First-principles data

## rutile GeO2 (P42/mnm), (100) surface, 9.0 Å film
SevenNet-0 (machine-learned potential) results
surface energy per unit area: 0.78 J/m2

## Zn2SrN2(110) surface (No. 10), 10.2 Å slab
vdW-DF results
remark: doubtful: it includes the strain energy of another functional's geometry
surface energy per unit area: 0.33 J/m2

## Sn4Pt(001) surface (No. 68), 12.8 Å slab
PET-MAD-S 1.6 (machine-learned potential) results
surface energy per unit area: 0.60 J/m2

## TiSi3C4(11-20) surface (No. 156), 7.8 Å slab
DFT (PBEsol) results
surface energy per unit area: 2.40 J/m2

## TiWSi4 (Amm2), (010) surface, 5.0 Å film
r2SCAN meta-GGA results
remark: doubtful: it includes the strain energy of another functional's geometry
surface energy per unit area: 1.95 J/m2

## alpha-As(11-20) surface, 13.3 Å slab
DFT (PBE) results
surface energy per unit area: 0.66 J/m2

## AgO (P42/mmc), (101) surface, 5.6 Å film
DFT (PBEsol) results
surface energy per unit area: 0.49 J/m2

## Mo2W3(100) surface (No. 12), 10.6 Å slab
vdW-DF-cx results
remark: doubtful: it includes the strain energy of another functional's geometry
surface energy per unit area: 3.95 J/m2

## IrNiSi2 (Pmc21), (010) surface, 12.0 Å film
MACE-MPA-0 (machine-learned potential) results
surface energy per unit area: 2.41 J/m2

## ScBC(11-20) surface (No. 194), 8.7 Å slab
DFT (PBEsol) results
surface energy per unit area: 2.57 J/m2

## w-BN (P63mc), (10-10) surface, 8.8 Å film
r2SCAN meta-GGA results
surface energy per unit area: 2.15 J/m2

## WTa(100) surface (No. 65), 11.3 Å slab
EAM (force field) results
surface energy per unit area: 2.65 J/m2

## 4H-ZnSe(10-10) surface, 6.9 Å slab
DFT (PBEsol) results
surface energy per unit area: 0.46 J/m2
lab value: ZnSe (F-43m): surface energy 0.6 J/m² ((110) face, fracture energy, fracture experiments)

## Si2CGe(11-20) surface (No. 156), 5.2 Å slab
DFT (PBEsol) results
remark: doubtful: it includes the strain energy of another functional's geometry
surface energy per unit area: 0.73 J/m2

## Ta(001) surface (No. 229), 5.0 Å slab
DFT (PBEsol) results
surface energy per unit area: 2.73 J/m2
lab value: Ta (bcc, Im-3m): mean surface energy 2.8 J/m²

## Al2PAs(11-20) surface (No. 160), 5.9 Å slab
PBE+D3 results
remark: doubtful: it includes the strain energy of another functional's geometry
surface energy per unit area: 1.04 J/m2

## GeSiO4(110) surface (No. 20), 5.1 Å slab
DFT-LDA results
remark: doubtful: it includes the strain energy of another functional's geometry
surface energy per unit area: 0.65 J/m2

## WTiC2 (R-3m), (10-10) surface, 5.3 Å film
r2SCAN meta-GGA results
remark: doubtful: it includes the strain energy of another functional's geometry
surface energy per unit area: 3.30 J/m2

## AlIn2P3(010) surface (No. 9), 18.2 Å slab
DFT (PBEsol) results
surface energy per unit area: 0.83 J/m2

## Al4PAs2Sb(11-20) surface (No. 160), 10.2 Å slab
SevenNet-0 (machine-learned potential) results
surface energy per unit area: 0.53 J/m2

## AlNiCo(11-20) surface (No. 156), 3.9 Å slab
MACE-MPA-0 (machine-learned potential) results
surface energy per unit area: 1.83 J/m2

## B31 NiSi(001) surface, 8.4 Å slab
DFT (PBE) results
surface energy per unit area: 1.83 J/m2

## AlGa3As4(11-20) surface (No. 156), 10.1 Å slab
DFT (PBEsol) results
remark: doubtful: it includes the strain energy of another functional's geometry
surface energy per unit area: 0.66 J/m2

## BeSnAs2 (R3m), (11-20) surface, 6.0 Å film
BLYP+D3(BJ) results
surface energy per unit area: 1.00 J/m2